Task: estimate the HSEsol result for a sheet of Bi2Sb2SeSTe4 (remark: doubtful: it includes the strain energy of another functional's geometry).
Answer: energy of mixing from BiSbSeTe2 and BiSbSTe2 as such sheets 2.199 meV/atom